Simulation summary

| formula | space group | method | remark | ω_max(Γ) [1/cm] |
|---|---|---|---|---|
| TiIrRhIn | I-4m2 | r2SCAN | without LO-TO splitting | 241 |